Within DFT (PBEsol), InGa$_2$B$_2$P$_5$ (space group I$\bar{4}$m2) is found to have a calculated band gap E$_g$ of 0.36 eV.
Within DFT (PBEsol), BaSrTi2O6 (space group Cm) (-1% uniaxial strain along [010]) is found to have a volume per atom of 12.3 Å³ per atom.
rutile WO$_2$ was studied in DFT-LDA, where its N(E) within ~0.2 eV of E$_F$ equals 0.246 states/eV per atom.
Within DFT (PBEsol), Sc2GeSnO7 (space group Cm) is found to have an E$_f$ of -2.52 eV per atom.
Within LDA (VWN), cubic Laves phase LuFe$_2$ (antiferromagnetic order between adjacent (001) planes) (remark: doubtful: it includes the strain energy of another functional's geometry) is found to have an energy relative to the ferromagnetically initialized state of 87.65 meV per Fe atom.
GaAlAsSb (space group P3m1) was studied in SevenNet-0+D3(BJ) (machine-learned potential), where its bulk modulus B$_0$ equals 56 GPa.
PtSTe (space group R3m) was studied in optB88-vdW, where its volume per atom equals 22.5 Å³ per atom.
Within DFT (PBEsol), Cu$_2$InAlSe$_4$ (space group I$\bar{4}$) is found to have an a-axis lattice constant of 5.656 Å, a cell length c of 11.31 Å, a mass per unit volume of 5.368 g/cc and an average nearest-neighbour interatomic distance of 2.420 Å.
InBP$_2$ (space group P3m1) (+3% uniaxial deformation along [0001]) was studied in MACE-MPA-0 (machine-learned potential), where its strain-induced change in total energy equals 4.236 meV per atom and its stress along the uniaxial loading direction (positive for tension) equals 2.137 GPa.
SnC (space group R3m) was studied in DFT (PBE), where its orientationally averaged effective hole mass (harmonic average) equals 0.180 m0.
Pb$_2$ZrTiO$_6$ (space group Pmm2) ((010) plane strained biaxially by +2.4%, remaining dimensions unchanged) was studied in hybrid DFT (HSE06) (remark: doubtful: the step to a band edge, which was taken from another method's bands, may not hold here), where its calculated band gap E$_g$ equals 3.71 eV.
Within DFT-LDA, TiPtSiGe (space group Pmc21) (+4.5% biaxial strain in the (001) plane) is found to have a N(E) within ~0.2 eV of E$_F$ of 0.609 states/eV per atom.
Within DFT (PBE), CuAlO2 (space group P4mm) (remark: doubtful: it includes the strain energy of another functional's geometry) is found to have an E$_f$ of -1.31 eV per atom.
Within PET-OMAD-S (machine-learned potential), LiFe$_2$ZnAs$_2$ (space group Pmma) (biaxial ε$_∥$ = +2%, (001) plane) is found to have a volume per atom of 14.2 Å³ per atom.
Within PBE+D3, a sheet of Bi$_4$S$_3$Se$_3$ (remark: doubtful) is found to have an EA of 4.55 eV.
Within DFT (PBEsol), PbAl$_2$S$_4$ (space group Cccm) (biaxial ε$_∥$ = +1%, (001) plane) is found to have an average electron effective mass of 0.52 m0.